Compound, Symmetry, Functional, Average volume per atom [Å3/atom]
CdNaPS₄, No. 82, r2SCAN, 26.6